Within r2SCAN meta-GGA, N_Si near the Si4O5N2/Si(001) interface (d_int = 3.9 Å (in Si, from interface #1)) (remark: one site in one model; shallow levels aren't counted) is found to have a charge state of lowest formation energy with EF at the silicon valence band edge of 0.00 e and a most stable charge state for a Fermi level at the Si conduction-band edge of -1 e.